Task: estimate the ωB97M-V//ωB97X-D3(BJ) result for the gas-phase dissociative ionization e⁻ + Mo(NtBu)2Me2 → Mo(NtBu)Me2 + NtBu⁺ (rearranged) + 2 e⁻ (remark: not checked against measurements; the double hybrid and the other functionals disagree).
Answer: thermodynamic threshold energy at 0 K 10.93 eV

Task: estimate the PBE0-D3(BJ)//ωB97X-D3(BJ) result for the gas-phase dissociative electron attachment e⁻ + MoCl(OMe) → Mo(OMe) + Cl⁻ (remark: not checked against measurements).
Answer: thermodynamic threshold energy at 0 K 0.76 eV